Ba2TiTaO6 (space group Fm-3m, no. 225) was studied in DFT-PBEsol (remark: without LO-TO splitting), where its top zone-centre optical mode equals 746 cm^-1.

Heusler FeCo2Sn (space group Fm-3m, no. 225) was studied in hybrid DFT (HSE06), where its formation energy per atom equals -0.2 eV/atom.

Within r²SCAN-L, MgTa2C (space group R3m, no. 160) (remark: doubtful: it includes the strain energy of another functional's geometry) is found to have a formation energy per atom of -0.3 eV/atom.

In6AlSb7 (space group R3m, no. 160) was studied in mBEEF (remark: doubtful: it includes the strain energy of another functional's geometry), where its formation energy per atom equals -0.2 eV/atom.

Within DFT (r2SCAN), Hf2MoPd (space group Cmmm, no. 65) is found to have a lattice parameter a of 4.700 Å, a b-axis length of 4.702 Å, a cell length c of 6.539 Å, a ρ of 12.85 g/cm3, an avg. NN distance rNN of 2.847 Å and an average distance between Mo and its 8 nearest neighbours of 2.832 Å.

Within HISS, Ca2InO3F (space group P4/nmm, no. 129) is found to have an atomic volume of 14 Å3/atom.

Within hybrid DFT (HSE06), Y6InBiO2 (space group Fm-3m) is found to have a formation energy per atom of -1.4 eV/atom.

MgZnSe2 (space group P-4m2) (1 + 1 superlattice) was studied in DFT (r2SCAN), where its κl,avg (300 K) equals 16.01 W m⁻¹ K⁻¹, its κL perpendicular to c at 300 K equals 16.85 W m⁻¹ K⁻¹, its κph ∥ c at 300 K equals 14.33 W m⁻¹ K⁻¹ and its average κL at 300 K (isotopically pure) equals 17.10 W m⁻¹ K⁻¹.

Nb2Ti3Mn (space group R-3m, no. 166) was studied in hybrid DFT (HSE06), where its VRH shear modulus G equals 80.36 GPa, its VRH Young's modulus equals 207.3 GPa, its elastic stiffness coefficient c11 equals 271.0 GPa, its elastic stiffness coefficient c12 equals 80.78 GPa, its elastic stiffness coefficient c13 equals 124.3 GPa and its elastic stiffness coefficient c33 equals 288.6 GPa.

HfTi2N (space group Cmmm, no. 65) was studied in hybrid DFT (HSE06), where its wavenumber of the lowest-lying optical phonon at the Brillouin zone centre (negative if imaginary) equals 147.8 cm^-1.

Pt3Pd5 (space group R-3m, no. 166) was studied in LAK, where its mean density of states in a window of roughly ±0.2 eV centred on EF equals 2.007 states/eV per atom.

Within DFT (r2SCAN), Cs2NaWF6 (space group Fm-3m) is found to have a formation energy per atom of -2.6 eV/atom.

MgCdSeS (space group P1) was studied in DFT (LDA), where its formation energy per atom equals -0.9 eV/atom.

CoAuSn4 (space group P4/mmm, no. 123) was studied in MACE-MPA-0 (machine-learned potential), where its bulk elastic modulus equals 78 GPa.

Within r²SCAN+rVV10, FePt2Ni (space group P4/mmm, no. 123) (uniaxial strain ∥ [001]: -0.75%) is found to have a magnetic moment of 1.3 μB/atom.

Sc2LaAl9 (space group R-3m, no. 166) was studied in DFT (LDA), where its formation energy per atom equals -0.4 eV/atom.

Within r²SCAN+rVV10, Mn2AlGe (space group I4mm, no. 107) is found to have a mean density of states in a window of roughly ±0.2 eV centred on EF of 0.595 states/eV per atom and a mean Fermi speed of 2.078 10⁵ m/s.

Within N12, LuTaSe4 (space group C2/c) is found to have a formation energy per atom of -0.9 eV/atom.

Mg2CdZnS4 (space group I-42m, no. 121) was studied in TASK, where its electron effective mass m* equals 0.29 m_e.

Ag3Sn4 (space group R-3m, no. 166) was studied in DFT-PBEsol, where its wavenumber of the lowest-lying optical phonon at the Brillouin zone centre (negative if imaginary) equals 44.78 cm^-1.

Within DFT-PBEsol, Rb2HgF6 (space group Fm-3m) is found to have a wavenumber of the lowest-lying optical phonon at the Brillouin zone centre (negative if imaginary) of 46.93 cm^-1.

TiCoRhCu (space group F-43m, no. 216) was studied in MACE-MPA-0 (machine-learned potential) (remark: without LO-TO splitting), where its top zone-centre optical mode equals 221 cm^-1.

Within DFT-PBEsol, LuTaO4 (space group C2/m) (remark: without LO-TO splitting) is found to have a top zone-centre optical mode of 856 cm^-1.

Within DFT (r2SCAN), KSbSe2 (space group R-3m, no. 166) (remark: doubtful) is found to have a hole eff. mass (directional harmonic avg.) of 1.149 m_e.

Within DFT (r2SCAN), ZnZrNi2 (space group P4/mmm, no. 123) (same cell size and shape as MgZrNi2) is found to have a wavenumber of the lowest-lying optical phonon at the Brillouin zone centre (negative if imaginary) of 111.6 cm^-1.

Within MACE-MPA-0 (machine-learned potential), Co3Pt6Cu2Ni (space group C2/m) is found to have a vt (polycrystal) of 2.395 km s⁻¹ and an elastic Debye temperature θD of 332.9 K.

Within DFT (r2SCAN), Cu2AgAlS4 (space group I-42m, no. 121) is found to have a mean density of states in a window of roughly ±0.2 eV centred on EF of 0.760 states/eV per atom.

LuRu (space group Pm-3m, no. 221) was studied in r²SCAN+SOC, where its formation energy per atom equals -0.5 eV/atom.

Ta5Mo3 (space group Cmmm, no. 65) was studied in DFT-PBEsol (remark: without LO-TO splitting), where its top zone-centre optical mode equals 233 cm^-1.

Within hybrid DFT (HSE06), Sr2IrGe (space group R3m, no. 160) is found to have a mean density of states in a window of roughly ±0.2 eV centred on EF of 0.723 states/eV per atom and a mean Fermi speed of 4.591 10⁵ m/s.

Within DFT (r2SCAN), In3GaP3As (space group Cm) (-2.4% biaxial strain in the (001) plane) is found to have a theoretical direct band gap of 0.747 eV.

Within DFT (r2SCAN), Ga5AlP4Sb2 (space group Pmm2, no. 25) (remark: doubtful) is found to have an electron effective mass m* of 0.17 m_e.